Computed values

r2SCAN+rVV10 predicts that interstitial F at the coincidence interface of NiAl(110) with two sheets of graphene (one solute atom per 1.04 nm², matched at 9:20 surface cells, rotated by 30°, graphene strained by 0.8% and -1.2%) (remark: not checked against measurements; an idealized interface, with no sites tried inside the graphene) has an E_seg^FS, interstitial solute from bulk NiAl to the NiAl fracture surface (negative = bound) of -3.83 eV.